First-principles data

compound & system & functional & remark & result \\
\hline
β-Si$_{3}$N$_{4}$(0001) surface with 6.0 NH$_{2}$ groups and 6.0 NH groups per nm² & etch step (*N)2(*NH)SiBr + H2O(g) → (*N)2(*NH)Si(OH) + HBr(g) (H2O replacing Br), 1.50 nm² cell & HSE06-D3(BJ)//r2SCAN+rVV10 & not checked against measurements; a better way to the gas may need less & desorption energy E$_{des}$ of the volatile product 0.50 eV \\
AlN(10-10) with NH$_{2}$ on every surface Al and H on every surface N, one per atom & reaction N-H* + N-Ta(NH2)4* → (N)2Ta(NH2)3* + NH3 (condensation; following N-H* + TaCl5 → N-TaCl4* + HCl and then N-TaCl4* + NH3 → N-TaCl3(NH2)* + HCl and then N-TaCl3(NH2)* + NH3 → N-TaCl2(NH2)2* + HCl and then N-TaCl2(NH2)2* + NH3 → N-TaCl(NH2)3* + HCl and then N-TaCl(NH2)3* + NH3 → N-Ta(NH2)4* + HCl; the grafted Ta is bonded to one N of the surface), 0.93 nm² cell & ωB97M-V//r2SCAN+rVV10 & not checked against measurements; a surface group had already gained or lost an atom, unlike in the equation; the starting fragment isn't quite the equation's & desorption energy E$_{des}$ (gaseous product) 1.07 eV \\
α-cristobalite SiO$_{2}$(101) with 4.9 single Si-OH groups per nm² & reaction O-Co(C5H5)* + HCOOH → O-Co(O2CH)* + CpH (co-reactant's ligand exchange; following O-H* + CoCp2 → O-Co(C5H5)* + CpH; the grafted Co is bonded to one O and one OH of the surface), 1.63 nm² cell & HSE06-D3(BJ)//r2SCAN+rVV10 & not checked against measurements; the reference surface isn't in its lowest form & desorption energy E$_{des}$ (gaseous product) 0.19 eV \\
mono-H-terminated Si(111), one H per top-layer Si & etch step (*Si)SiI3 + I(g) → *Si• + SiI4(g) (I• breaking the last Si-Si back bond; once the site has reacted with 2 HI), 1.15 nm² cell & RPBE//r2SCAN+rVV10 & not checked against measurements; other bonds change too; the path was followed in a higher electronic state & desorption energy of the product molecule -0.32 eV \\